DFT results

| crystal | case | method | shortest interfacial F-Cu bond, adsorbate F to substrate Cu [Å] |
|---|---|---|---|
| atomic F adsorbed on Cu(100), with half a layer of Cl in fourfold hollows (c(2×2)) | coverage 0.99 per nm² | vdW-DF2 | 2.18 |